Simulation summary

At the RPBE//r2SCAN+rVV10 level, the etch step (*Ge)Si(OH)3 + HF(g) + H2O(g) → *GeH + H2O(g) + SiF(OH)3(g) (HF breaking the last Si-Ge back bond, with H2O as the proton's relay) on Ge(111), with one H on each top Ge atom (1.25 nm² cell) (remark: not checked against measurements) shows a co-adsorption energy of both molecules before reaction (negative if bound) of -0.56 eV, a reaction energy (from the separated reactants to the separated products) of -1.33 eV, a reaction energy (from the separated reactants to the adsorbed products, before desorption) of -1.34 eV and a desorption energy of both gaseous products of 0.01 eV.
According to r2SCAN+rVV10, the etch step (*N)2(*NH)SiCl + HCl(g) + H2O(g) → (*N)(*NH)SiCl2 + *NH + H2O(g) (HCl breaking the Si-N back bond (to *N), with H2O as the proton's relay) on β-Si3N4(0001) slab capped with 6.0 NH2/nm² and 6.0 NH/nm² (periodic slab with a lateral area of 1.50 nm²) (remark: not checked against measurements; a proton is already shared or passed in the adsorbed state) has a co-adsorption energy of both molecules before reaction (negative if bound) of -1.81 eV.
At the RPBE//r2SCAN+rVV10 level, the etch step (*NH)2(*O)Si(OH) + HF(g) + HF(g) → (*NH)2SiF(OH) + *OH + HF(g) (HF breaking the Si-O back bond, with a second HF as the proton's relay) on a-Si2N2O (1.7 NH2 nm⁻², 3.4 OH nm⁻², 3.4 NH nm⁻²) (reacting Si: initial d(Si-O) = 1.62, 1.66 Å, d(Si-N) = 1.70, 1.73 Å, 1.66 Å bond broken, 1.18 nm² supercell) (remark: not checked against measurements; one patch of a glass that a learned potential made; one site of one small amorphous model; the surface is metastable, as it has a lower form) shows a co-adsorption energy of both molecules before reaction (negative if bound) of -1.13 eV and a reaction energy (from the separated reactants to the separated products, at the best site found) of -0.58 eV.
At the r2SCAN+rVV10 level, the etch step (*O)3SiF + HF(g) + HF(g) → (*O)2SiF2 + *OH + HF(g) (HF breaking the Si-O back bond, with a second HF as the proton's relay) on α-cristobalite SiO2 (101) slab, NH2 coverage 4.9 nm⁻² (periodic slab with a lateral area of 1.63 nm²) (remark: not checked against measurements; the surface is metastable, as it has a lower form) shows a co-adsorption energy of both molecules before reaction (negative if bound) of -1.40 eV, a reaction energy (from the separated reactants to the separated products) of 0.16 eV, a reaction energy (from the separated reactants to the separated products, at the best site found) of -0.51 eV and a reaction energy (from the separated reactants to the adsorbed products, before desorption) of -0.45 eV.
According to RPBE//r2SCAN+rVV10, the etch step (*Si)2(*SiH)Si(NH2) + HF(g) + HF(g) → (*Si)2(*SiH)SiF + HF(g) + NH3(g) (HF replacing NH2, with a second HF as the proton's relay) on silicon (100)-(2×1) surface whose dimers each carry one NH2 and one H, with NH2 always on the same side of the row (periodic slab with a lateral area of 1.18 nm²) (remark: not checked against measurements) has a co-adsorption energy of both molecules before reaction (negative if bound) of -0.94 eV, a reaction energy (from the separated reactants to the separated products) of -0.91 eV, a reaction energy (from the separated reactants to the adsorbed products, before desorption) of -0.71 eV and a desorption energy of both gaseous products of -0.20 eV.
At the HSE06-D3(BJ)//r2SCAN+rVV10 with a ωB97M-V cluster correction level, the etch step (*Si)2Si(OH)2 + H2O(g) + H2O(g) → (*Si)Si(OH)3 + *SiH + H2O(g) (H2O breaking the Si-Si back bond, with a second H2O as the proton's relay; once the site has reacted with 1 H2O) on Si0.5Ge0.5(100)(2×1) with two H per dimer (one on each atom) (scission of the 2.36 Å bond at the Si center initially coordinated by O (1.64 Å), O (1.65 Å), Si (2.36 Å) and Si (2.36 Å), 1.22 nm² cell) (remark: not checked against measurements; one random arrangement of the alloy) shows a co-adsorption energy of both molecules before reaction (negative if bound) of -1.00 eV, a reaction energy (from the separated reactants to the separated products) of -0.92 eV, a reaction energy (from the separated reactants to the adsorbed products, before desorption) of -1.22 eV and a desorption energy of the gaseous product of 0.30 eV.